DFT results

compound & case & method & remark & result \\
\hline
Ta-decorated (21-31) twin boundary in hcp Ru & one solute atom per 0.93 nm² & RPBE & only its sign in r2SCAN was checked against measurements & Rice-Wang change in the work of separation per solute atom (negative if embrittling) (solute at its most stable site on either fracture surface) 0.02 eV \\
P segregated to the coincidence interface between Mo(110) and TiN(001) & one solute atom per 0.84 nm², matched at 12:10 surface cells, rotated by 26.2°, TiN strained by -1.9% and -4.1% & r2SCAN meta-GGA & this method missed its lab check; an idealized interface, with no sites tried inside the TiN; the fracture surfaces are metastable & Rice-Wang change in the work of separation per solute atom (negative if embrittling) (solute on the TiN fracture surface) 3.01 eV; change in the work of separation per area (solute on the TiN fracture surface) 0.57 J/m² \\
Ti at the Σ13 (320)[001] symmetric tilt grain boundary in fcc Cu & one solute atom per 0.69 nm² & r2SCAN meta-GGA & only its sign was checked against measurements & Rice-Wang change in the work of separation per solute atom (negative if embrittling) (solute left where the cleavage finds it) 0.78 eV; change in the work of separation per area (solute left where the cleavage finds it) 0.18 J/m² \\
RuAl (CsCl prototype), Σ3 (112)[1-10] symmetric tilt grain boundary, Ta on Al site & one solute atom per 0.87 nm² & DFT (PBEsol) & not checked against measurements & Rice-Wang change in the work of separation per solute atom (negative if embrittling) (solute at its most stable site on either fracture surface) 0.19 eV \\
interstitial B at the coincidence interface of C54 TiSi2(001) with bcc Ta(110) & one solute atom per 1.18 nm², matched at 6:15 surface cells, rotated by 10.7°, Ta strained by 1.6% and 0.2%, with a the shortest axis and c the longest & RPBE & the same calculation in r2SCAN missed its lab check; an idealized interface, with no sites tried inside the Ta; the conductor would break within itself first & Rice-Wang change in the work of separation per solute atom (negative if embrittling) (solute on the TiSi2 fracture surface) 0.30 eV \\
Ni-site P at the coincidence interface of NiAl(110) on O-terminated α-quartz SiO$_2$(0001) & one solute atom per 1.74 nm², matched at 15:8 surface cells, rotated by 30°, SiO2 strained by 2.9% and 0.8% & RPBE & the same calculation in r2SCAN missed its lab check; an idealized interface, with no sites tried inside the SiO2; the partner has distorted; the fracture surfaces are metastable; the conductor would break within itself first; the bare oxygen-rich face may have a lower form & Rice-Wang change in the work of separation per solute atom (negative if embrittling) (solute on the NiAl fracture surface) -0.10 eV \\
P on an Al site at the Σ7 (321)[-111] symmetric tilt grain boundary of CsCl-structured NiAl & one solute atom per 0.92 nm² & r2SCAN meta-GGA & not checked against measurements & Rice-Wang change in the work of separation per solute atom (negative if embrittling) (solute at its most stable site on either fracture surface) -0.76 eV; change in the work of separation per area (solute at its most stable site on either fracture surface) -0.13 J/m²; free-surface segregation energy from a substitutional site in bulk NiAl (negative if bound) (solute at its most stable site on either fracture surface) -1.79 eV \\
Sn-for-Al substitution at the Σ5 (310)[001] STGB of θ-CuAl$_2$ & one solute atom per 0.91 nm² & DFT (PBEsol) & not checked against measurements & Rice-Wang change in the work of separation per solute atom (negative if embrittling) (solute at its most stable site on either fracture surface) -0.79 eV \\
Mg at the Rh(111)/α-quartz SiO$_2$(0001) coincidence interface with O-terminated SiO$_2$ & one solute atom per 0.81 nm², matched at 13:4 surface cells, rotated by 13.9°, SiO2 strained by -1.5% and -1.5% & r2SCAN meta-GGA & this method missed its lab check; an idealized interface, with no sites tried inside the SiO2; a lower, rearranged form isn't counted; the host has moments that may be an artifact; the fracture surfaces are metastable; the bare oxygen-rich face may have a lower form & Rice-Wang change in the work of separation per solute atom (negative if embrittling) (solute on the Rh fracture surface) 1.08 eV; change in the work of separation per area (solute on the Rh fracture surface) 0.21 J/m² \\
S substituting for Si at the coincidence interface of Pnma NiSi(010) with two sheets of graphene & one solute atom per 1.13 nm², matched at 4:21 surface cells, rotated by 12.6°, graphene strained by 2.4% and 1% & r2SCAN+rVV10 & the same calculation in r2SCAN missed its lab check; an idealized interface, with no sites tried inside the graphene & Rice-Wang change in the work of separation per solute atom (negative if embrittling) (solute on the NiSi fracture surface) -0.17 eV; change in the work of separation per area (solute on the NiSi fracture surface) -0.02 J/m² \\
N atom at the Cu/Ta$_2$N coincidence interface with Cu(111) parallel to Ta-terminated trigonal Ta$_2$N(0001) & one solute atom per 0.72 nm², matched at 13:9 surface cells, rotated by 13.9°, Ta2N strained by -1.2% and -1.2% & r2SCAN meta-GGA & this method missed its lab check; an idealized interface, with no sites tried inside the Ta2N; the conductor would break within itself first & Rice-Wang change in the work of separation per solute atom (negative if embrittling) (solute on the Ta2N fracture surface) -1.82 eV; change in the work of separation per area (solute on the Ta2N fracture surface) -0.41 J/m² \\
Ag at the Σ13 (431) symmetric tilt grain boundary about [-111] in bcc Mo & one solute atom per 1.01 nm² & r2SCAN meta-GGA & only its sign was checked against measurements & Rice-Wang change in the work of separation per solute atom (negative if embrittling) (solute at its most stable site on either fracture surface) -1.58 eV; change in the work of separation per area (solute at its most stable site on either fracture surface) -0.25 J/m² \\